Computed values

Task: estimate the transition-state theory with Eckart tunneling on PW6B95-D3(BJ)//ωB97X-D3(BJ) (ωB97X-V for some structures) result for the gas-phase reaction of NiCl$_2$ with NH$_3$ giving the oxidative-addition product NiH(NH$_2$)Cl$_2$ (remark: the same calculation in ωB97M-V missed its lab check on rates; needs a change of spin, so may be far slower; may be far slower at low pressure; the pair may be trapped as a complex).
Answer: log10 of the rate constant in cm³ molecule⁻¹ s⁻¹ (100 °C, singlet path, high-pressure limit) -43.4, log10 of the rate constant in cm³ molecule⁻¹ s⁻¹ (200 °C, singlet path, high-pressure limit) -36.9, log10 of the rate constant in cm³ molecule⁻¹ s⁻¹ (300 °C, singlet path, high-pressure limit) -32.6 and log10 of the rate constant in cm³ molecule⁻¹ s⁻¹ (400 °C, singlet path, high-pressure limit) -29.6

Task: estimate the transition-state theory with Eckart tunneling on ωB97M-V//ωB97X-D3(BJ) result for the exchange reaction Pt(CH$_2$CHCH$_2$)$_2$(g) + SiH$_2$Cl$_2$(g) → Pt(CH$_2$CHCH$_2$)Cl(g) + SiH$_2$ClCH$_2$CHCH$_2$(g) (remark: not checked against measurements).
Answer: log10 of the rate constant in cm³ molecule⁻¹ s⁻¹ (100 °C, high-pressure limit) -26.7, log10 of the rate constant in cm³ molecule⁻¹ s⁻¹ (200 °C, high-pressure limit) -24.3, log10 of the rate constant in cm³ molecule⁻¹ s⁻¹ (300 °C, high-pressure limit) -22.7 and log10 of the rate constant in cm³ molecule⁻¹ s⁻¹ (400 °C, high-pressure limit) -21.5

Task: estimate the transition-state theory with Eckart tunneling on r2SCAN-D4//ωB97X-D3(BJ) result for the protolytic elimination of HCl from AlCl3 + HI to form AlCl2I in the gas phase (remark: the same calculation in ωB97M-V missed its lab check on rates).
Answer: log10 of the rate constant in cm³ molecule⁻¹ s⁻¹ (100 °C, high-pressure limit) -11.2, log10 of the rate constant in cm³ molecule⁻¹ s⁻¹ (200 °C, high-pressure limit) -11.4, log10 of the rate constant in cm³ molecule⁻¹ s⁻¹ (300 °C, high-pressure limit) -11.6 and log10 of the rate constant in cm³ molecule⁻¹ s⁻¹ (400 °C, high-pressure limit) -11.7

Q: What does transition-state theory with Eckart tunneling on PW6B95-D3(BJ)//ωB97X-D3(BJ) give for gas-phase abstraction from MoI$_4$ by SiH$_3$ to form MoI$_3$ and SiH$_3$I (remark: not checked against measurements; in ωB97M-V at 300 °C it's limited by collisions, so only an upper bound; overstated, as the saddle lies below the reactants)?
A: The log10 of the rate constant in cm³ molecule⁻¹ s⁻¹ (100 °C, high-pressure limit) is -9.4, the log10 of the rate constant in cm³ molecule⁻¹ s⁻¹ (200 °C, high-pressure limit) is -9.3, the log10 of the rate constant in cm³ molecule⁻¹ s⁻¹ (300 °C, high-pressure limit) is -9.3 and the log10 of the rate constant in cm³ molecule⁻¹ s⁻¹ (400 °C, high-pressure limit) is -9.3.

Task: estimate the transition-state theory with Eckart tunneling on ωB97M-V//ωB97X-D3(BJ) result for the gas-phase reaction C6H5NH2 + cyclo[NHSiH2NHSiH2] → C6H5NHSiH2NHSiH2NH2 (second reactant: a molecular model of a silazane ring of two Si; surface modeled: silicon nitride) (remark: not checked against measurements; a structure keeps a stray imaginary mode).
Answer: log10 of the rate constant in cm³ molecule⁻¹ s⁻¹ (100 °C, high-pressure limit) -24.6, log10 of the rate constant in cm³ molecule⁻¹ s⁻¹ (200 °C, high-pressure limit) -22.7, log10 of the rate constant in cm³ molecule⁻¹ s⁻¹ (300 °C, high-pressure limit) -21.5 and log10 of the rate constant in cm³ molecule⁻¹ s⁻¹ (400 °C, high-pressure limit) -20.6

Q: What does transition-state theory with Eckart tunneling on PW6B95-D3(BJ)//ωB97X-D3(BJ) give for the silyl-transfer reaction Ti(CH$_3$)Cl$_3$ + Si$_2$H$_6$ → Ti(SiH$_3$)(CH$_3$)Cl$_2$ + SiH$_3$Cl in the gas phase (remark: not checked against measurements)?
A: The log10 of the rate constant in cm³ molecule⁻¹ s⁻¹ (100 °C, high-pressure limit) is -37.2, the log10 of the rate constant in cm³ molecule⁻¹ s⁻¹ (200 °C, high-pressure limit) is -32.5, the log10 of the rate constant in cm³ molecule⁻¹ s⁻¹ (300 °C, high-pressure limit) is -29.4 and the log10 of the rate constant in cm³ molecule⁻¹ s⁻¹ (400 °C, high-pressure limit) is -27.3.

Task: estimate the transition-state theory with Eckart tunneling on PW6B95-D3(BJ)//ωB97X-D3(BJ) result for the exchange reaction VOCl$_3$(g) + Al(CH$_3$)$_3$(g) → VO(CH$_3$)Cl$_2$(g) + Al(CH$_3$)$_2$Cl(g) (remark: not checked against measurements; overstated, as the saddle lies below the reactants).
Answer: log10 of the rate constant in cm³ molecule⁻¹ s⁻¹ (100 °C, high-pressure limit) -11.3, log10 of the rate constant in cm³ molecule⁻¹ s⁻¹ (200 °C, high-pressure limit) -12.2, log10 of the rate constant in cm³ molecule⁻¹ s⁻¹ (300 °C, high-pressure limit) -12.8 and log10 of the rate constant in cm³ molecule⁻¹ s⁻¹ (400 °C, high-pressure limit) -13.1

Q: What does transition-state theory with Eckart tunneling on PBE0-D3(BJ)//ωB97X-D3(BJ) give for the gas-phase oxidative addition Rh(CH2CHCH2)(CO)2 + NH3 → RhH(CH2CHCH2)(NH2)(CO)2 (remark: the same calculation in ωB97M-V missed its lab check on rates; may be far slower at low pressure)?
A: The log10 of the rate constant in cm³ molecule⁻¹ s⁻¹ (100 °C, high-pressure limit) is -37.4, the log10 of the rate constant in cm³ molecule⁻¹ s⁻¹ (200 °C, high-pressure limit) is -32.3, the log10 of the rate constant in cm³ molecule⁻¹ s⁻¹ (300 °C, high-pressure limit) is -29.0 and the log10 of the rate constant in cm³ molecule⁻¹ s⁻¹ (400 °C, high-pressure limit) is -26.6.

Q: What does transition-state theory with Eckart tunneling on PBE0-D3(BJ)//ωB97X-D3(BJ) give for the bimolecular gas-phase exchange reaction SiH$_3$N(CH$_3$)$_2$ + Al(C$_2$H$_5$)$_3$ → SiH$_2$(CH$_2$CH$_3$)(N(CH$_3$)$_2$) + AlH(C$_2$H$_5$)$_2$ (remark: not checked against measurements)?
A: The log10 of the rate constant in cm³ molecule⁻¹ s⁻¹ (100 °C, high-pressure limit) is -21.5, the log10 of the rate constant in cm³ molecule⁻¹ s⁻¹ (200 °C, high-pressure limit) is -20.5, the log10 of the rate constant in cm³ molecule⁻¹ s⁻¹ (300 °C, high-pressure limit) is -19.8 and the log10 of the rate constant in cm³ molecule⁻¹ s⁻¹ (400 °C, high-pressure limit) is -19.3.

Task: estimate the transition-state theory with Eckart tunneling on PBE0-D3(BJ)//ωB97X-D3(BJ) result for the homogeneous gas reaction RuOF$_4$ + H$_2$ → RuH(OH)F$_4$ (addition route) (remark: not checked against measurements; spin-contaminated; needs a change of spin, so may be far slower; may be far slower at low pressure; a path in another spin may be far faster).
Answer: log10 of the rate constant in cm³ molecule⁻¹ s⁻¹ (100 °C, singlet path, high-pressure limit) -37.2, log10 of the rate constant in cm³ molecule⁻¹ s⁻¹ (200 °C, singlet path, high-pressure limit) -32.1, log10 of the rate constant in cm³ molecule⁻¹ s⁻¹ (300 °C, singlet path, high-pressure limit) -28.7 and log10 of the rate constant in cm³ molecule⁻¹ s⁻¹ (400 °C, singlet path, high-pressure limit) -26.1

Task: estimate the transition-state theory with Eckart tunneling on ωB97M-V//ωB97X-D3(BJ) result for the gas-phase silylation ScBr3 + Si2H6 → Sc(SiH3)Br2 + SiH3Br (remark: not checked against measurements).
Answer: log10 of the rate constant in cm³ molecule⁻¹ s⁻¹ (100 °C, high-pressure limit) -28.3, log10 of the rate constant in cm³ molecule⁻¹ s⁻¹ (200 °C, high-pressure limit) -25.3, log10 of the rate constant in cm³ molecule⁻¹ s⁻¹ (300 °C, high-pressure limit) -23.4 and log10 of the rate constant in cm³ molecule⁻¹ s⁻¹ (400 °C, high-pressure limit) -22.0

Task: estimate the transition-state theory with Eckart tunneling on PBE0-D3(BJ)//ωB97X-D3(BJ) result for the bimolecular gas-phase exchange SiF4 + AlCl3 → SiClF3 + AlCl2F (remark: not checked against measurements).
Answer: log10 of the rate constant in cm³ molecule⁻¹ s⁻¹ (100 °C, high-pressure limit) -17.7, log10 of the rate constant in cm³ molecule⁻¹ s⁻¹ (200 °C, high-pressure limit) -17.0, log10 of the rate constant in cm³ molecule⁻¹ s⁻¹ (300 °C, high-pressure limit) -16.5 and log10 of the rate constant in cm³ molecule⁻¹ s⁻¹ (400 °C, high-pressure limit) -16.1

Task: estimate the transition-state theory with Eckart tunneling on PW6B95-D3(BJ)//ωB97X-D3(BJ) result for the gas-phase reaction Mo(CO)5 + SiH3NHSiH3 → MoH(N(SiH3)2)(CO)5 (second reactant: a molecular model of an imide bridge; surface modeled: silicon nitride) (remark: not checked against measurements).
Answer: log10 of the rate constant in cm³ molecule⁻¹ s⁻¹ (100 °C, high-pressure limit) -27.9, log10 of the rate constant in cm³ molecule⁻¹ s⁻¹ (200 °C, high-pressure limit) -25.3, log10 of the rate constant in cm³ molecule⁻¹ s⁻¹ (300 °C, high-pressure limit) -23.5 and log10 of the rate constant in cm³ molecule⁻¹ s⁻¹ (400 °C, high-pressure limit) -22.3

Task: estimate the transition-state theory with Eckart tunneling on PBE0-D3(BJ)//ωB97X-D3(BJ) result for the gas-phase ligand substitution of the iridium acetylacetonate complex Ir(acac)(CO)$_2$ with SiH$_2$Cl$_2$ yielding IrCl(CO)$_2$ and SiH$_2$ClOC(CH$_3$)(CHC(CH$_3$)(O)) (acac: acetylacetonate) (remark: not checked against measurements).
Answer: log10 of the rate constant in cm³ molecule⁻¹ s⁻¹ (100 °C, high-pressure limit) -27.3, log10 of the rate constant in cm³ molecule⁻¹ s⁻¹ (200 °C, high-pressure limit) -24.7, log10 of the rate constant in cm³ molecule⁻¹ s⁻¹ (300 °C, high-pressure limit) -23.0 and log10 of the rate constant in cm³ molecule⁻¹ s⁻¹ (400 °C, high-pressure limit) -21.8

Q: What does transition-state theory with Eckart tunneling on PW6B95-D3(BJ)//ωB97X-D3(BJ) give for the exchange reaction Pt(CH$_3$)$_2$(CO)$_2$(g) + SiH$_2$Cl$_2$(g) → Pt(CH$_3$)Cl(CO)$_2$(g) + SiH$_2$ClCH$_3$(g) (remark: not checked against measurements; part of the path wasn't followed, so the barrier may be higher)?
A: The log10 of the rate constant in cm³ molecule⁻¹ s⁻¹ (100 °C, high-pressure limit) is -38.6, the log10 of the rate constant in cm³ molecule⁻¹ s⁻¹ (200 °C, high-pressure limit) is -33.8, the log10 of the rate constant in cm³ molecule⁻¹ s⁻¹ (300 °C, high-pressure limit) is -30.6 and the log10 of the rate constant in cm³ molecule⁻¹ s⁻¹ (400 °C, high-pressure limit) is -28.4.

Task: estimate the transition-state theory with Eckart tunneling on PW6B95-D3(BJ)//ωB97X-D3(BJ) result for the gas-phase protolysis CoCp(CO)2 + CH3OH → Co(CH3O)(CO)2 + CpH (remark: the same calculation in ωB97M-V missed its lab check on rates; needs a change of spin, so may be far slower).
Answer: log10 of the rate constant in cm³ molecule⁻¹ s⁻¹ (100 °C, triplet path, high-pressure limit) -30.2, log10 of the rate constant in cm³ molecule⁻¹ s⁻¹ (200 °C, triplet path, high-pressure limit) -26.6, log10 of the rate constant in cm³ molecule⁻¹ s⁻¹ (300 °C, triplet path, high-pressure limit) -24.2 and log10 of the rate constant in cm³ molecule⁻¹ s⁻¹ (400 °C, triplet path, high-pressure limit) -22.5

Q: What does transition-state theory with Eckart tunneling on PW6B95-D3(BJ)//ωB97X-D3(BJ) give for TaF$_5$ + (CH$_3$)$_3$CNH$_2$ → Ta((CH$_3$)$_3$CNH)F$_4$ + HF (protonolysis, gas phase) (remark: the same calculation in ωB97M-V missed its lab check on rates; the pair may be trapped as a complex)?
A: The log10 of the rate constant in cm³ molecule⁻¹ s⁻¹ (100 °C, high-pressure limit) is -19.9, the log10 of the rate constant in cm³ molecule⁻¹ s⁻¹ (200 °C, high-pressure limit) is -18.7, the log10 of the rate constant in cm³ molecule⁻¹ s⁻¹ (300 °C, high-pressure limit) is -17.8 and the log10 of the rate constant in cm³ molecule⁻¹ s⁻¹ (400 °C, high-pressure limit) is -17.2.

Q: What does transition-state theory with Eckart tunneling on ωB97M-V//ωB97X-D3(BJ) give for the gas-phase silylation MoH2Cp2 + Si2H6 → MoH(SiH3)Cp2 + SiH4 (remark: not checked against measurements; a lower saddle may exist)?
A: The log10 of the rate constant in cm³ molecule⁻¹ s⁻¹ (100 °C, high-pressure limit) is -40.7, the log10 of the rate constant in cm³ molecule⁻¹ s⁻¹ (200 °C, high-pressure limit) is -35.1, the log10 of the rate constant in cm³ molecule⁻¹ s⁻¹ (300 °C, high-pressure limit) is -31.4 and the log10 of the rate constant in cm³ molecule⁻¹ s⁻¹ (400 °C, high-pressure limit) is -28.8.

Task: estimate the transition-state theory with Eckart tunneling on CCSD(T)//ωB97X-D3(BJ) result for gas-phase abstraction from TiCl$_4$ by CH$_3$ to form TiCl$_3$ and CH$_3$Cl (remark: not checked against measurements; its basis overbinds saddles with such heavy atoms, so the barrier is probably too low).
Answer: log10 of the rate constant in cm³ molecule⁻¹ s⁻¹ (100 °C, high-pressure limit) -17.9, log10 of the rate constant in cm³ molecule⁻¹ s⁻¹ (200 °C, high-pressure limit) -16.6, log10 of the rate constant in cm³ molecule⁻¹ s⁻¹ (300 °C, high-pressure limit) -15.6 and log10 of the rate constant in cm³ molecule⁻¹ s⁻¹ (400 °C, high-pressure limit) -15.0

Q: What does transition-state theory with Eckart tunneling on PW6B95-D3(BJ)//ωB97X-D3(BJ) give for the gas-phase insertion of Rh(acac) into NH$_3$ to form RhH(acac)(NH$_2$) (acac: acetylacetonate) (remark: the same calculation in ωB97M-V missed its lab check on rates; a ground state's spin is unsure; needs a change of spin, so may be far slower; may be far slower at low pressure)?
A: The log10 of the rate constant in cm³ molecule⁻¹ s⁻¹ (100 °C, singlet path, high-pressure limit) is -13.9, the log10 of the rate constant in cm³ molecule⁻¹ s⁻¹ (200 °C, singlet path, high-pressure limit) is -13.9, the log10 of the rate constant in cm³ molecule⁻¹ s⁻¹ (300 °C, singlet path, high-pressure limit) is -13.9 and the log10 of the rate constant in cm³ molecule⁻¹ s⁻¹ (400 °C, singlet path, high-pressure limit) is -13.8.

Task: estimate the transition-state theory with Eckart tunneling on r2SCAN-D4//ωB97X-D3(BJ) result for the gas-phase reaction MoCp2 + Si(NH2)4 → MoH(NHSi(NH2)3)Cp2 (second reactant: a molecular model of an amino group; surface modeled: silicon nitride) (remark: not checked against measurements; needs a change of spin, so may be far slower).
Answer: log10 of the rate constant in cm³ molecule⁻¹ s⁻¹ (100 °C, singlet path, high-pressure limit) -21.8, log10 of the rate constant in cm³ molecule⁻¹ s⁻¹ (200 °C, singlet path, high-pressure limit) -20.6, log10 of the rate constant in cm³ molecule⁻¹ s⁻¹ (300 °C, singlet path, high-pressure limit) -19.8 and log10 of the rate constant in cm³ molecule⁻¹ s⁻¹ (400 °C, singlet path, high-pressure limit) -19.1

Q: What does transition-state theory with Eckart tunneling on PW6B95-D3(BJ)//ωB97X-D3(BJ) give for the gas-phase ligand exchange Pt(acac)2 + AlH(CH3)2 → PtH(acac) + Al(acac)(CH3)2 (acac: acetylacetonate) (remark: not checked against measurements; overstated, as the saddle lies below the reactants; the pair may be trapped as a complex)?
A: The log10 of the rate constant in cm³ molecule⁻¹ s⁻¹ (100 °C, high-pressure limit) is -12.6, the log10 of the rate constant in cm³ molecule⁻¹ s⁻¹ (200 °C, high-pressure limit) is -13.0, the log10 of the rate constant in cm³ molecule⁻¹ s⁻¹ (300 °C, high-pressure limit) is -13.3 and the log10 of the rate constant in cm³ molecule⁻¹ s⁻¹ (400 °C, high-pressure limit) is -13.5.

Q: What does transition-state theory with Eckart tunneling on r2SCAN-D4//ωB97X-D3(BJ) give for the homogeneous gas reaction MoO$_2$Br$_2$ + HCHO → Mo(HCOO)(OH)Br$_2$ (addition route) (remark: not checked against measurements; needs a change of spin, so may be far slower; may be far slower at low pressure)?
A: The log10 of the rate constant in cm³ molecule⁻¹ s⁻¹ (100 °C, singlet path, high-pressure limit) is -38.6, the log10 of the rate constant in cm³ molecule⁻¹ s⁻¹ (200 °C, singlet path, high-pressure limit) is -34.1, the log10 of the rate constant in cm³ molecule⁻¹ s⁻¹ (300 °C, singlet path, high-pressure limit) is -31.0 and the log10 of the rate constant in cm³ molecule⁻¹ s⁻¹ (400 °C, singlet path, high-pressure limit) is -28.7.

Q: What does transition-state theory with Eckart tunneling on CCSD(T)//ωB97X-D3(BJ) give for the bimolecular oxidative-addition reaction between IrCl(CO)2(g) and HCl(g) producing IrHCl2(CO)2(g) (remark: the same calculation in ωB97M-V missed its lab check on rates; overstated, as the saddle lies below the reactants; may be far slower at low pressure; its basis overbinds saddles with such heavy atoms, so the barrier is probably too low)?
A: The log10 of the rate constant in cm³ molecule⁻¹ s⁻¹ (100 °C, high-pressure limit) is -11.0, the log10 of the rate constant in cm³ molecule⁻¹ s⁻¹ (200 °C, high-pressure limit) is -11.5, the log10 of the rate constant in cm³ molecule⁻¹ s⁻¹ (300 °C, high-pressure limit) is -11.8 and the log10 of the rate constant in cm³ molecule⁻¹ s⁻¹ (400 °C, high-pressure limit) is -11.9.